Calculated properties

[hybrid DFT (HSE06)] CoPt3Ni2 (100) surface in C2/m, 19.4 Å thick layer (remark: doubtful: it includes the strain energy of another functional's geometry): surface energy γ = 1.16 J/m^2
[DFT (PBEsol)] V2MoO6 (101) surface in P42/mnm, 8.1 Å thick layer: surface energy γ = 1.10 J/m^2
[MACE-MPA-0 (machine-learned potential)] Ni8ZnSi2 (001) surface in Immm, 5.3 Å thick layer: surface energy γ = 2.15 J/m^2
[DFT-LDA] Ca2RuH6 (111) surface in Fm-3m, 12.3 Å thick layer (remark: doubtful: it includes the strain energy of another functional's geometry): surface energy γ = 0.72 J/m^2
[SG4] YRhGa (010) surface in Pnma, 4.3 Å thick layer (remark: doubtful: it includes the strain energy of another functional's geometry): surface energy γ = 1.55 J/m^2
[hybrid DFT (HSE06)] AgSn4Sb5 (100) surface in I4/mmm, 8.5 Å thick layer (remark: doubtful: it includes the strain energy of another functional's geometry): surface energy γ = 0.21 J/m^2
[r2SCAN+rVV10] Ba2Au (100) surface in I4/mcm, 15.7 Å thick layer: surface energy γ = 0.41 J/m^2
[r2SCAN+SOC] Ti3MoCu2 in P4/mmm, (110) surface, 6.7 Å film: surface energy γ = 2.11 J/m^2